Computed values

Crystal  Symmetry  Case  Functional  Remark  Result
LaIr3Ni2  #191  V_La⁰, 36-atom cell  r2SCAN  -  average outward breathing displacement of the defect's nearest neighbours -0.068 Å; max. displacement of host atoms 0.208 Å
KMgAgS2  P2/c  neutral S-on-Ag antisite, 40-atom cell  r2SCAN  -  average outward breathing displacement of the defect's nearest neighbours 0.062 Å; max. displacement of host atoms 0.502 Å
HfTiN2  #166  Ti_Hf⁰, 28-atom cell  r2SCAN  -  average outward breathing displacement of the defect's nearest neighbours -0.014 Å; max. displacement of host atoms 0.062 Å
In7NP3As3  #44  V_In⁰ (site 6 of 7), 28-atom cell  PBEsol  -  average outward breathing displacement of the defect's nearest neighbours -0.012 Å; max. displacement of host atoms 0.340 Å
ZrWMo2S8  #187  V_Mo⁰, 36-atom cell  r²SCAN+rVV10  -  average outward breathing displacement of the defect's nearest neighbours 0.052 Å; max. displacement of host atoms 0.332 Å
LaRhPdSi2  #119  V_Pd⁰, 25-atom cell  r2SCAN  -  average outward breathing displacement of the defect's nearest neighbours -0.141 Å; max. displacement of host atoms 0.151 Å
MnAu2Ga  #225  V_Ga⁰, 32-atom cell  r2SCAN  -  average outward breathing displacement of the defect's nearest neighbours -0.081 Å; max. displacement of host atoms 0.081 Å
Sc4RuCo  #97  V_Co⁰, 24-atom cell  r2SCAN  -  average outward breathing displacement of the defect's nearest neighbours 0.063 Å; max. displacement of host atoms 0.100 Å
SrAu6Ga2  C2/m  neutral Au vacancy (9-fold site), 36-atom cell  r2SCAN  -  average outward breathing displacement of the defect's nearest neighbours -0.044 Å; max. displacement of host atoms 0.427 Å
RhPdO2  R-3m  neutral O vacancy, 28-atom cell  r2SCAN  -  average outward breathing displacement of the defect's nearest neighbours -0.136 Å; max. displacement of host atoms 0.242 Å
Ni2ZrSnO6  #146  V_Sn⁰, 40-atom cell  r2SCAN  not the ground state  average outward breathing displacement of the defect's nearest neighbours 0.234 Å; max. displacement of host atoms 0.333 Å
V3RuRh4  #38  v_Ru⁰, 32-atom cell  r2SCAN  -  average outward breathing displacement of the defect's nearest neighbours -0.024 Å; max. displacement of host atoms 0.124 Å
MgSc2Sn  P4/mmm  neutral Sc-on-Sn antisite, 32-atom cell  r2SCAN  -  average outward breathing displacement of the defect's nearest neighbours -0.004 Å; max. displacement of host atoms 0.056 Å
ZrTiPt2Si2  #115  V_Si⁰ (site 2 of 2), 48-atom cell  HSE06  -  average outward breathing displacement of the defect's nearest neighbours 0.108 Å; max. displacement of host atoms 0.132 Å
Ga2B2P3Sb  P1  neutral B-on-P antisite (site 3 of 6), 32-atom cell  r2SCAN  doubtful: the result may have an error that comes from the set-up or the analysis  average outward breathing displacement of the defect's nearest neighbours -0.178 Å
CaIrO3-type MnGeO3  -  V_Mn⁰, 30-atom cell  r2SCAN  not the ground state  average outward breathing displacement of the defect's nearest neighbours 0.043 Å; max. displacement of host atoms 0.220 Å
Nb4WSe10  #8  V_Nb⁰ (site 4 of 4), 45-atom cell  r²SCAN+rVV10  -  average outward breathing displacement of the defect's nearest neighbours -0.029 Å; max. displacement of host atoms 0.084 Å
GeSi3  #59  V_Si⁰ (next to 1 Ge and 3 Si), 32-atom cell  r2SCAN  -  average outward breathing displacement of the defect's nearest neighbours -0.120 Å; max. displacement of host atoms 0.187 Å
La2Rh3AuSb4  #115  Au_Sb⁰ (site 3 of 3), 30-atom cell  r2SCAN  -  average outward breathing displacement of the defect's nearest neighbours 0.205 Å; max. displacement of host atoms 0.472 Å
BaCaZn2Sn2  #164  V_Ba⁰, 24-atom cell  r2SCAN  -  average outward breathing displacement of the defect's nearest neighbours 0.031 Å; max. displacement of host atoms 0.091 Å
Y5CN4  #166  V_Y⁰ (site 2 of 3), 30-atom cell  r2SCAN  -  average outward breathing displacement of the defect's nearest neighbours 0.204 Å; max. displacement of host atoms 0.221 Å
Ti4PdS8  #119  Pd_Ti⁰, 26-atom cell  r2SCAN  -  average outward breathing displacement of the defect's nearest neighbours 0.007 Å; max. displacement of host atoms 0.099 Å
Sr2Rh3PtGa4  #115  V_Ga⁰ (site 2 of 3), 30-atom cell  r2SCAN  -  average outward breathing displacement of the defect's nearest neighbours -0.013 Å; max. displacement of host atoms 0.061 Å
SrCaZn2Si2  #164  V_Si⁰, 24-atom cell  r2SCAN  -  average outward breathing displacement of the defect's nearest neighbours 0.085 Å; max. displacement of host atoms 0.086 Å